DFT results

crystal & symmetry & case & theory & remark & result \\
\hline
the gas-phase reaction ZrEt3 → ZrEt2 + Et & - & - & PBE0-D3(BJ) & - & Zr-C bond length to the leaving ligand in the reactant 2.204 Å; total Wiberg-Mayer bond order to the leaving ligand 0.88; inverse compliance constant of the breaking bond 156 N/m; atoms-in-molecules (AIM) charge on the leaving ligand in the reactant -0.56 e; unrelaxed electronic dissociation energy 328 kJ/mol \\
Ti adatom on free-standing monolayer h-BN & - & - & HSE06 hybrid DFT & not checked against measurements & binding energy of the free neutral atom to the sheet (positive if bound) 0.36 eV \\
zero-bias MIM junction of FE Hf$_{0.5}$Zr$_{0.5}$O$_2$(001) (Pca2_1) with W(110) on both sides & - & thickness 8 cation layers, ordered alloy, bcc-W strained to the film's in-plane lattice, single domain, abrupt interfaces, cubic fluorite as the polarization reference, top interface enriched by 1/2 H per outermost cation, polarization pointing up & r²SCAN+rVV10 & not checked against measurements & out-of-plane electric field in the film (negative when opposite to the polarization) 0.9 MV/cm \\
rocksalt-structured AlN with 25% of its cation sites taken by Ca and 25% by Ti & - & fully relaxed, single Al$_{24}$Ca$_{12}$Ti$_{12}$N$_{48}$ SQS & r2SCAN meta-GGA & not checked against measurements & unit-cell parameter a 4.349 Å \\
a-HfO$_2$ functionalized with OH at 6.7 groups/nm² & - & C atom (bonded to H, O and 2 C) of intact adsorbed iPrOH, adsorbed at an areal density of 0.84/nm² & r²SCAN ΔSCF on r²SCAN+rVV10 geometries & not checked against measurements; one small patch, and a learned potential made the glass & core-level C 1s binding-energy shift (relative to C bonded to H, O and 2 C in gaseous iPrOH) -0.89 eV; initial-state part of the C 1s shift (relative to C bonded to H, O and 2 C in gaseous iPrOH) 0.55 eV; final-state (screening) part of the C 1s shift (relative to C bonded to H, O and 2 C in gaseous iPrOH) -1.44 eV \\
alpha-quartz GeO$_2$ & - & B-on-O substitution & r²SCAN with HSE06 band edges & a further charge may be stable & highest stable charge state 3 e; lowest stable charge state -1 e \\
diamond cubic Si & Fd-3m & Ni on Si's site, charge -2, spin 1, about C3v symmetry, nucleus: Si with 4 Si at 2.35 to 2.36 Å, 6.02 Å from the atom with the most spin, mean of 3 alike & HSE06 hybrid DFT & - & local spin population from Voronoi analysis 0.007 electrons; atomic s spin population ρ$_s$ (PAW sphere) 0.001 electrons; l = 1 component of the spin population in the atom's PAW sphere 0.003 electrons \\
zinc-blende Si$_{0.5}$Ge$_{0.5}$ & - & interstitial Zr atom, ordered phase of the alloy, lowest-energy point on the hopping path & r2SCAN meta-GGA & not checked against measurements & one third of the trace of the isotropic elastic dipole tensor, Tr(P)/3, in the +1 charge state with the Fermi energy at the valence-band edge (positive if the defect expands the lattice) 10.2 eV \\
Pca2₁ HfO$_2$ with Ca on 3.12% and Nb on 6.25% of the cation sites & - & zero stress, single Hf$_{29}$Nb$_2$CaO$_{64}$ SQS, single domain, axis 1 ∥ long axis, axis 3 ∥ P (fluorite reference) & HSE06 hybrid DFT & not checked against measurements & elastic constant C$_{11}$ 356 GPa; elastic constant C$_{22}$ 408 GPa; elastic constant C$_{33}$ 401 GPa; elastic constant C$_{23}$ 129 GPa; elastic constant C$_{13}$ 100 GPa; elastic constant C$_{12}$ 134 GPa \\
wurtzite GaN with Sc on 33.3% of the cation sites, with the dopants filling whole columns along c & - & stress-free, Ga32Sc16N48 cell, single domain & HSE06 hybrid DFT & not checked against measurements & piezoelectric stress coefficient e$_{33}$ 1.53 C/m2; piezoelectric stress coefficient e$_{31}$ -0.48 C/m2; piezoelectric stress coefficient e$_{15}$ -0.26 C/m2; clamped-film piezoelectric coefficient e$_{31}$,f -1.20 C/m2 \\
gas-phase reaction NbCp(CO)4 → NbCp(CO)3 + CO & - & - & ωB97M-V//PBE0-D3(BJ) & not checked against measurements; unsure, as CCSD(T) disagrees; a ground state's spin is unsure & molar enthalpy of reaction at 298 K 162.9 kJ/mol \\
fluorinated (10$\bar{1}$0) facet of wurtzite-phase ZnO carrying 11.9 F per square nanometre & - & reaction Zn(NH2)* + F* + NH3(g) → Zn(NH2)2* + HF(g) at a top Zn atom (originally bonded to 4 F and 1 O), in-plane supercell area: 1.34 nm2 & r²SCAN+rVV10 & not checked against measurements; the surface is metastable, as it has a lower form & reaction energy of ligand uptake 0.37 eV \\